First-principles data

SnSeTe [C2/m, monoclinic] was studied in DFT-HSE06, where its theoretical bandgap energy equals 0.00 eV.
InAl3As4 [Pmm2, orthorhombic] (in the InAl3P4 lattice) was studied in MGGAC, where its theoretical bandgap energy equals 1.89 eV.
defect chalcopyrite CdGa2S4 [I-4, tetragonal] was studied in DFT-r2SCAN, where its D_calc equals 3.946 g/cm³, its mean nearest-neighbor separation equals 2.322 Å, its a-axis lattice constant equals 5.600 Å and its ⟨dNN⟩ (Cd site, 4-fold coordination) equals 2.544 Å. Measurements on it find a density of 4.03 g/cm³ (defect chalcopyrite) and a = 5.577, c = 10.08 Å (thiogallate).
Within rVV10, CdGa2HfO6 [P-3m1] is found to have a volume of 12.3 Å³/atom.
Within DFT-PBEsol, La2Al2Te [R-3m, rhombohedral] is found to have a theoretical bandgap energy of 0.00 eV.
Within MS-PBEl, NbGaN2 [P3m1] is found to have a ΔEf of -0.32 eV/atom.
Within DFT-PBEsol, NiFe2ZnN [P4/mmm, tetragonal] (remark: without LO-TO splitting) is found to have a highest optical phonon frequency at Γ of 653 cm^-1.
NbPt2Ni [C2/m] was studied in DFT (LDA), where its D(E) averaged from about 0.4 eV below to about 0.4 eV above EF equals 1.174 states/eV per atom and its maximum site-projected spin moment equals 0.000 Bohr magnetons.